Computed values

formula  space group  functional  calculated energy gap including spin-orbit interaction [eV]  experiment
monoclinic U2Ti3Si4  No. 14  r2SCAN  0.00  -
hexagonal LaRhSb  No. 194  r2SCAN+rVV10  0.00  LaRhSb (Pnma): band gap 0 eV (a metal, no gap)
Nb7Au  P4/mmm  r2SCAN  0.00  -
cubic Ra2CaRuO6  No. 225  r2SCAN  0.00  -